{"compound": "amorphous-phase InGaZnO4", "system": "O atom (of a hydroxyl; neighbours Zn at 2.04 Å (which has 5 O), Ga at 2.17 Å (6 O), In at 2.32 Å (6 O); H at 0.986 Å; 0.99 Å from the defect) at interstitial H (charge +1; as a hydroxyl; nearest metals Zn at 2.2 Å, In at 2.6 Å, Ga at 2.7 Å, In at 2.8 Å and Ga at 2.9 Å)", "method": "r2SCAN with a full core hole", "remark": "such values missed their lab check; a learned potential made the glass", "shift of the onset of the O K-edge absorption (relative to the same atom without the defect) [eV]": 1.37, "shift of the centroid of the O K-edge absorption (relative to the same atom without the defect) [eV]": 0.58}